First-principles data

Pd2Te2SeS in Pm, P substituting for Se, 1 in 4
functional: PBE
density of electronic states g(E) within roughly 0.4 eV on either side of the Fermi level: 0.419 states/eV per atom

Mg4GaBi (11-20) in No. 166, 9.3 Å thin film
functional: PBEsol
remark: doubtful
density of electronic states g(E) within roughly 0.2 eV on either side of the Fermi level: 0.112 states/eV per atom